At the v2-sregTM level, Mg2Si2PAs3 in C2, no. 5 shows a calculated largest gap near EF of 1.334 eV and a calculated gap between the highest occupied and lowest unoccupied levels of 1.334 eV.